r2SCAN+rVV10 predicts that EtSH adsorbed on Si(100)-(2×1), with one Br on each dimer atom (coverage 0.85 per nm², intact) has a total Bader charge summed over the adsorbate atoms, net of nuclear charge of 0.00 e and an adsorption-induced vacuum level shift of -0.05 eV. rev-vdW-DF2 predicts that SiH4* on Si-terminated tetragonal MoSi2(112) with I* preadsorbed at 6.5 nm⁻² (surface cell area 1.24 nm²) (remark: the surface itself rearranges; the layer has a lower arrangement that the search missed) has a q_Bader(ads) of -0.04 e, an adsorbate-induced work function change of -0.06 eV and a highest-frequency harmonic mode of the adsorbate of 2180 cm-1. rev-vdW-DF2 predicts that SiH2Cl2 on the Si-terminated RhSi(011) surface (MnP type, axes b < a < c) with a precoverage of 12.6 Si per nm² (surface cell area 1.58 nm²) (remark: the search may have missed a lower arrangement of the layer) has a q_Bader(ads) of -0.06 e, an adsorbate-induced work function change of 0.05 eV and a highest-frequency harmonic mode of the adsorbate of 2214 cm-1. r2SCAN+rVV10 gives B2H6 on aminated monoclinic HfO2(001) bearing 3.8 nm⁻² bridging NH2 and 3.8 nm⁻² bridging OH (not dissociated, surface concentration 0.95E14 cm-2) (remark: the surface is metastable, as it has a lower form) a total Bader charge summed over the adsorbate atoms, net of nuclear charge of -0.01 e and an adsorption-induced vacuum level shift of -0.03 eV. rev-vdW-DF2 predicts that atomic I adsorbed on Ru/Si-terminated CsCl-type RuSi(110) precovered with 6.2 CO per nm² (surface cell area 0.97 nm²) has a q_Bader(ads) of -0.21 e, an adsorbate-induced work function change of -0.13 eV and a highest-frequency harmonic mode of the adsorbate of 110 cm-1. r2SCAN+rVV10 predicts that SiH2(NHtBu)2 adsorbed on chlorinated rutile TiO2(110), with 2.6 terminal Cl and 2.6 bridging Cl per nm² (coverage 0.44 per nm², intact) (remark: at best metastable, as a reacted form is lower in r2SCAN+rVV10; a bond of the surface opens) has a total Bader charge summed over the adsorbate atoms, net of nuclear charge of 0.16 e and an adsorption-induced vacuum level shift of -0.47 eV. rev-vdW-DF2 gives N2 on the DMBD-covered Ru(0001) surface (1.3 DMBD nm⁻²) (1.59 nm² cell, dmbd: 2,3-dimethylbutadiene) a q_Bader(ads) of -0.32 e, an adsorbate-induced work function change of 0.20 eV and a highest-frequency harmonic mode of the adsorbate of 2068 cm-1. rev-vdW-DF2 gives the SiH3/Pt(111) adsorption system a q_Bader(ads) of 0.56 e, a work function change upon adsorption at one adsorbate per 1.29 nm² of -0.12 eV and a highest-frequency harmonic mode of the adsorbate of 2128 cm-1.